According to ωB97M-V/SMD//B3LYP-D4, oxidation by aqueous ClO⁻ of the Si–H bond in silicon modeled as a Si(SiH3)2F–H cluster (stepwise oxidation mechanism, 3 additional explicit waters, etchant concentration 1 mol/L) (remark: this method missed its lab check) has an electronic energy of the reactant complex relative to the isolated reactants of -38.7 kJ mol⁻¹, a ΔEel(separated reactants → intermediate adduct) of -74.0 kJ mol⁻¹, an electronic energy of the second transition state relative to the separated reactants (H-O forms, Si-H breaks and O-Cl breaks) of -11.0 kJ/mol and a ΔEel(separated reactants → product complex) of -481.1 kJ mol⁻¹.
At the ωB97M-V/SMD//B3LYP-D4 level, SnF3–OSn(OH)3 + H3O⁺(aq) (Sn–O acid hydrolysis, SnO2 cluster model) (hydrolysis reaction, 3 additional explicit waters, etchant concentration 1 mol/L) (remark: this method missed its lab check; includes the metal's uptake of water; the metal may hold too few waters; forms with a further bridge, which can be much lower, were left out) shows an electronic energy of the reactant complex relative to the isolated reactants of -248.4 kJ mol⁻¹, an electronic energy of the transition state relative to the separated reactants (Sn-O breaks and H transfer) of -179.5 kJ/mol and a ΔEel(separated reactants → product complex) of -209.8 kJ mol⁻¹.
According to ωB97M-V/SMD//B3LYP-D4, neutral Si–N hydrolysis of SiF3-NHSiH3 (Si3N4 cluster model) in water (model with 6 extra explicit waters, reacting associatively in pure water) (remark: this method missed its lab check) has an electronic energy of the reactant complex relative to the isolated reactants of -24.6 kJ mol⁻¹, a relative electronic energy of the first intermediate (adduct, separated reactants = 0) of -59.4 kJ mol⁻¹, a relative electronic energy of TS2 (H transfer, separated reactants as zero) of -50.0 kJ mol⁻¹, an INT2 (adduct) electronic energy relative to infinitely separated reactants of -87.2 kJ mol⁻¹ and a ΔEel(separated reactants → product complex) of -112.5 kJ mol⁻¹.
At the ωB97M-V/SMD//B3LYP-D4 level, the oxidation by aqueous H2O2 of the Si–Si bond in silicon modeled as a SiH2(SiH3)–SiH3 cluster (stepwise oxidation mechanism, 6 additional explicit waters, etchant concentration 1 mol/L) (remark: this method missed its lab check) shows an electronic energy of the reactant complex relative to the isolated reactants of -21.7 kJ mol⁻¹, an electronic energy change from the separated reactants to the first transition state (forming the Si-O bond) of 38.3 kJ mol⁻¹, an intermediate (bond intact) ΔEel vs. infinitely separated reactants of 35.0 kJ mol⁻¹, a TS2 electronic energy relative to separated reactants (Si-O forms, Si-Si breaks, O-O breaks, H transfer) of 69.3 kJ mol⁻¹ and a ΔEel(separated reactants → product complex) of -515.1 kJ mol⁻¹.
At the ωB97M-V/SMD//B3LYP-D4 level, the aqueous cleavage of the Si-O bond of Si(OH)F2-OH by HF with HCl (3 further explicit waters, etchant at 1 mol/L, its parts already together, associative path) (remark: this method missed its lab check) shows an electronic energy of the reactant complex relative to the isolated reactants of -41.5 kJ mol⁻¹, a ΔEel(separated reactants → TS1, Si–F formation + H transfer) of -23.3 kJ mol⁻¹, a relative electronic energy of the first intermediate (adduct, separated reactants = 0) of -69.9 kJ mol⁻¹, a relative electronic energy of TS2 (H transfer, separated reactants as zero) of -44.6 kJ mol⁻¹, an INT2 (adduct) electronic energy relative to infinitely separated reactants of -70.5 kJ mol⁻¹ and an electronic energy change from the separated reactants to transition state 3 (Si-O bond dissociation) of -46.7 kJ mol⁻¹.
According to ωB97M-V/SMD//B3LYP-D4, the aqueous cleavage of the Si-Si bond of SiF3-SiH2OH (a cluster model of silicon) by OH⁻ (3 further explicit waters, etchant at 1 mol/L, associative path) (remark: this method missed its lab check) has an electronic energy of the reactant complex relative to the isolated reactants of -90.5 kJ mol⁻¹, a ΔEel(separated reactants → TS1, Si–O formation + H transfer) of -77.8 kJ mol⁻¹, a relative electronic energy of the first intermediate (adduct, separated reactants = 0) of -160.0 kJ mol⁻¹, an electronic energy of the second transition state relative to the separated reactants (Si-O forms, Si-Si breaks and H transfer) of -70.8 kJ/mol, an electronic energy change from the isolated reactants to the second intermediate (bond cleaved, center bearing a new group) of -107.1 kJ mol⁻¹ and an E_rel of TS3 (3 H transfers, electronic energy, zero at isolated reactants) of -71.4 kJ mol⁻¹.
At the ωB97M-V/SMD//B3LYP-D4 level, Ge-Si bond oxidation in an aqueous medium with ClO⁻ as the oxidant (SiGe represented by a GeH(OH)2-SiH3 cluster) (stepwise oxidation mechanism, 3 additional explicit waters, etchant concentration 1 mol/L) (remark: this method missed its lab check) shows an electronic energy of the reactant complex relative to the isolated reactants of -51.6 kJ mol⁻¹, an electronic energy change from the separated reactants to the first transition state (forming the Si-O bond) of -45.2 kJ mol⁻¹, an intermediate (bond intact) ΔEel vs. infinitely separated reactants of -56.8 kJ mol⁻¹, an electronic energy of the second transition state relative to the separated reactants (Ge-O forms, Ge-Si breaks and O-Cl breaks) of -26.4 kJ/mol and a ΔEel(separated reactants → product complex) of -506.6 kJ mol⁻¹.
At the ωB97M-V/SMD//B3LYP-D4 level, the aqueous cleavage of the Ge-Si bond of Ge(OH)2-Si on an edge of a ten-atom cage cut from silicon and capped with H, as on a (100) face, with Si elsewhere (a cluster model of SiGe) by F⁻ (3 additional explicit water molecules, 1 M etchant, associative mechanism) (remark: this method missed its lab check) shows an electronic energy of the reactant complex relative to the isolated reactants of -59.8 kJ mol⁻¹, an electronic energy change from the separated reactants to the first transition state (forming the Ge-F bond) of -39.8 kJ mol⁻¹, a relative electronic energy of the first intermediate (adduct, separated reactants = 0) of -46.4 kJ mol⁻¹, an electronic energy change from the isolated reactants to the second intermediate (bond cleaved, center bearing a new group) of 24.7 kJ mol⁻¹, a TS3 electronic energy (H transfer, vs. free reactants) of 56.6 kJ mol⁻¹ and a ΔEel(separated reactants → product complex) of -21.2 kJ mol⁻¹.
According to ωB97M-V/SMD//B3LYP-D4, aqueous Ga-N scission with HCl as the etching species (Ga(OH)2(H2O)-NHGa(OH)2(H2O) cluster for GaN) (microsolvated by 3 additional H2O, c(preassociated etchant) = 1 mol/L, entering ligand first adds to the metal center) (remark: this method missed its lab check; includes the metal's uptake of water; the metal may hold too few waters; forms with a further bridge, which can be much lower, were left out) has an electronic energy of the reactant complex relative to the isolated reactants of -105.3 kJ mol⁻¹.
According to ωB97M-V/SMD//B3LYP-D4, the Si–Ge bond oxidation reaction between Si(OH)3-GeH3 (cluster representation of SiGe) and the aqueous H2O2/HF system (3 more explicit waters, c(etchant) = 1 mol/L, etchant preassembled, oxidation in multiple steps) (remark: this method missed its lab check) has an electronic energy of the reactant complex relative to the isolated reactants of -45.5 kJ mol⁻¹, a ΔEel(separated reactants → TS1, Si–O formation + H transfer) of 4.4 kJ mol⁻¹, a ΔEel(separated reactants → intermediate adduct) of 8.4 kJ mol⁻¹, an electronic energy of the second transition state relative to the separated reactants (Ge-O forms, Si-Ge breaks, O-O breaks and 3 H transfers) of 45.3 kJ/mol and a ΔEel(separated reactants → product complex) of -546.3 kJ mol⁻¹.
According to ωB97M-V/SMD//B3LYP-D4, aqueous Ge-Se scission with HCl as the etching species (GeH2(OH)-SeGeH3 cluster for GeSe) (3 extra explicit H2O, [preassociated etchant] = 1 M, associative mechanism) (remark: this method missed its lab check) has an electronic energy of the reactant complex relative to the isolated reactants of -44.6 kJ mol⁻¹, a ΔEel(separated reactants → intermediate adduct) of -12.1 kJ mol⁻¹, an electronic energy of TS2 (Ge-Se bond cleavage) relative to the separated reactants of 0.6 kJ mol⁻¹ and a ΔEel(separated reactants → product complex) of -16.3 kJ mol⁻¹.
At the ωB97M-V/SMD//B3LYP-D4 level, the rupture of the Si–N linkage upon HF2⁻ attack on Si(OH)3–NH2 (a molecular model of silicon nitride) in aqueous media (2 additional explicit water molecules, 1 M etchant, associative mechanism) (remark: this method missed its lab check) shows an electronic energy of the reactant complex relative to the isolated reactants of -58.5 kJ mol⁻¹, an electronic energy change from the separated reactants to the first transition state (forming the Si-F bond) of -31.5 kJ mol⁻¹, a ΔEel(separated reactants → intermediate adduct) of -102.8 kJ mol⁻¹, an electronic energy of TS2 (Si-N bond cleavage) relative to the separated reactants of -78.6 kJ mol⁻¹ and a ΔEel(separated reactants → product complex) of -105.9 kJ mol⁻¹.